Calculated properties

RPBE//rev-vdW-DF2 run on H2O2* → 2 OH* on O-precovered Ir(111) (9.7 O/nm²), lateral cell area: 1.03 nm² (remark: the layer rearranges into a higher form than its reference, and a lower one may exist; a structure isn't fully relaxed; the search may have missed a lower arrangement of the layer; the reactant is unbound in this method, so this means little) finished: ETS − EIS, with the adsorbed reactant as initial state = 0.26 eV